Computed values

Compound & Symmetry & Case & measured & Functional & Remark & Surface energy [J/m2] \\
\hline
ZrPt$_8$ & #139 & (100) surface, 8.4 Å thick film & - & HSE06 & doubtful: it includes the strain energy of another functional's geometry & 2.2 \\
Pb$_2$HgO$_2$Cl$_2$ & #12 & (010) surface, 5.8 Å thick film & - & r2SCAN & - & 0.4 \\
ScRhAu2 & I4/mmm & (100) surface, 7.8 Å film & - & PBEsol & - & 1.9 \\
Ru$_3$Pt$_2$Ni & #8 & (010) surface, 4.1 Å thick film & - & SevenNet-l3i5 (machine-learned potential) & - & 2.3 \\
Hf$_3$Pd$_2$In$_3$ & #189 & (10-10) surface, 19.3 Å thick film & - & SevenNet-0 (machine-learned potential) & - & 1.5 \\
L21-TiNi$_2$Al & - & (110) surface, 6.2 Å thick film & - & WC & doubtful: it includes the strain energy of another functional's geometry & 2.0 \\
Sc$_2$HfZn$_6$ & #191 & (10-10) surface, 6.4 Å thick film & - & HSE06 & doubtful: it includes the strain energy of another functional's geometry & 1.5 \\
PtSeTe & #11 & (010) surface, 9.8 Å thick film & - & mBEEF & doubtful: it includes the strain energy of another functional's geometry & 0.8 \\
In4AlP2As3 & Cm & (010) surface, 8.4 Å film & - & r2SCAN+D4+SOC & doubtful: it includes the strain energy of another functional's geometry & 0.8 \\
α-cristobalite silicon(IV) oxide & #92 & (001) surface, 7.0 Å thick film & SiO2 (amorphous): mean surface energy 0.259 J/m² (296 K, surface in air, HF solution calorimetry) & PET-OMat-S (machine-learned potential) & - & 1.9 \\
LaCoNiP$_2$ & #119 & (100) surface, 3.8 Å thick film & - & r2SCAN+rVV10 & doubtful: it includes the strain energy of another functional's geometry & 1.5 \\
MgZr$_3$Pt$_2$PdAl$_2$ & #38 & (010) surface, 18.6 Å thick film & - & r2SCAN+SOC & - & 2.2 \\
V$_4$GaS$_8$ & #216 & (001) surface, 14.3 Å thick film & - & PET-OMat-S (machine-learned potential) & - & 0.3 \\
Co$_8$Au & #139 & (001) surface, 3.5 Å thick film & - & MACE-MPA-0 (machine-learned potential) & - & 2.2 \\
Nb$_4$VGa$_3$ & #140 & (100) surface, 10.1 Å thick film & - & PBEsol & - & 2.7 \\
HfSb2 & I4/mcm & (101) surface, 6.8 Å film & - & optB88-vdW & doubtful: it includes the strain energy of another functional's geometry & 0.9 \\
Li4IrO5 & I4/m & (110) surface, 9.4 Å film & - & PBEsol & - & 0.5 \\
Cs$_2$Pd$_3$S$_4$ & #69 & (110) surface, 8.1 Å thick film & - & r2SCAN & - & 0.8 \\
La2PtPd & R-3m & (11-20) surface, 6.3 Å film & - & r2SCAN+SOC & doubtful: it includes the strain energy of another functional's geometry & 1.1 \\
Fe$_6$Co & #139 & (110) surface, 9.9 Å thick film & - & EAM (force field) & - & 1.5 \\
TaNb6Mo2 & C2/m & (100) surface, 19.5 Å film & - & r2SCAN & - & 2.9 \\
Zr4GeSi & P4/mcc & (101) surface, 6.2 Å film & - & HSE06 & doubtful: it includes the strain energy of another functional's geometry & 2.1 \\
HfZr$_2$N & #71 & (010) surface, 6.6 Å thick film & - & PBEsol & - & 1.9 \\
MgY$_2$F$_8$ & #12 & (010) surface, 10.5 Å thick film & - & SevenNet-l3i5+D3(BJ) (machine-learned potential) & - & 0.8 \\
Mg5Rh4Ga2 & P-1 & (001) surface, 14.9 Å film & - & HSE06 & doubtful: it includes the strain energy of another functional's geometry & 1.7 \\
CoPS & Pca21 & (100) surface, 5.3 Å film & - & HSE12s & doubtful: it includes the strain energy of another functional's geometry & 1.7 \\
AuSb & #225 & (110) surface, 10.0 Å thick film & - & r2SCAN+SOC & - & 0.7 \\
AgAl$_3$ & #129 & (100) surface, 12.9 Å thick film & - & LDA & doubtful: it includes the strain energy of another functional's geometry & 1.1 \\
Pt$_3$Ag$_2$ & #166 & (10-11) surface, 9.6 Å thick film & - & rev-vdW-DF2 & doubtful: it includes the strain energy of another functional's geometry & 1.8 \\
Ga4AlAs4Sb & R3m & (11-20) surface, 4.1 Å film & - & optPBE-vdW & doubtful: it includes the strain energy of another functional's geometry & 0.5 \\
Cs2CuBrCl6 & I4/mmm & (100) surface, 15.0 Å film & - & SG4 & doubtful: it includes the strain energy of another functional's geometry & 0.1 \\
WAlN$_2$ & #156 & (11-20) surface, 7.5 Å thick film & - & PET-OMAD-S (machine-learned potential) & - & 1.8 \\